DFT results

compound  case  theory  remark  electrostatic potential step at s = 0.38 Å (vacuum above minus below) [V]  electrostatic potential step at s = 0.83 Å (vacuum above minus below) [V]  electrostatic potential step at s = 1.24 Å (vacuum above minus below) [V]  electrostatic potential step at s = 1.63 Å (vacuum above minus below) [V]  electrostatic potential step at s = 1.99 Å (vacuum above minus below) [V]  electrostatic potential step at s = 2.39 Å (vacuum above minus below) [V]
monolayer In₂S₃ in the α-In₂Se₃ structure  at -2% biaxial strain, uniform polarization reversal at fixed lattice, starting with the fourfold metal below and sixfold above, s is the path length over all atoms  r²SCAN+rVV10  not checked against measurements  -1.63  -1.48  -1.21  -0.82  -0.45  0.01